GaMgScSe2Te2 (C2) / vdW-DF / average volume per atom: 33.5 Å³/atom
Ru2IrNi2Al5 (P4mm), -1.5% uniaxial strain along [100] / r2SCAN-L / N(E) within ~0.2 eV of EF: 0.416 states/eV per atom
Be2Zn3S2Se3 (R3m) / r2SCAN / calculated Eg: 2.54 eV
GaAl5As5Sb (P3m1) / optB88-vdW / calculated Eg: 0.16 eV
Br3ClCs2Pd (Amm2) / AM05 (remark: doubtful) / hole effective mass mh* harmonically averaged over directions: 3.863 m_0
YLiO2 (R-3m) / DD-RSH-CAM / absorption edge at α = 10 μm⁻¹: 7.147 eV / R at 589 nm: 6.410 % / optical constant n at 589 nm: 1.678 / extinction coefficient at 589 nm: 0.000 / optical constant n at 193 nm: 1.990 / extinction coefficient at 193 nm: 0.002
YLuNb2O8 (C2) / PBEsol / longitudinal wave velocity of the polycrystalline aggregate: 6.086 km s⁻¹ / S-wave velocity of the polycrystalline material: 3.176 km s⁻¹ / elastic Debye temperature θD: 463.6 K
BLuRu3 (Pm-3m) / MS2 / N(E) within ~0.2 eV of EF: 1.147 states/eV per atom
InAlB2N4 (Pm), -2.25% uniaxial strain along [001], other dimensions held / revPBE0 / calculated Eg: 4.49 eV
Ca3GeO5 (P-43m) / r2SCAN (remark: without LO-TO splitting) / highest phonon wavenumber at q = 0 (without LO–TO splitting): 789 cm⁻¹
ordered LaYTe0.5Se1.5At2 (Cm) / rVV10 / calculated Eg: 1.63 eV
RbBr2 (C2/m) / B1WC / calculated direct band gap: 2.897 eV
CaSeSnSr2Te3 (Pm) / PBEsol / hole effective mass mh* harmonically averaged over directions: 0.719 m_0 / polycrystalline shear modulus in the Voigt-Reuss-Hill approximation: 23.39 GPa / Hill-averaged Young's modulus: 58.83 GPa / highest zone-center phonon frequency of the computed cell: 186.8 cm⁻¹ / ΔE_mix vs. P2/m Sr2CaSnTe4 and P2/m Sr2CaSnSe4: 11.82 meV atom⁻¹ / ν (Hill average): 0.258
CsNaOsO4 (I-4), -0.5% biaxial strain in the (100) plane / PBEsol / E(ε) − E(0): 0.108 meV atom⁻¹ / mean in-plane stress σ∥ (positive = tensile): -0.153 GPa
NiS2 (P-3m1) / HSE06+D3(BJ) / N(E) within ~0.2 eV of EF: 0.303 states/eV per atom / mean magnitude of the group velocity on the Fermi surface: 4.534 10⁵ m/s
AuClIRb (R3m) / r2SCAN / hole effective mass mh* harmonically averaged over directions: 1.735 m_0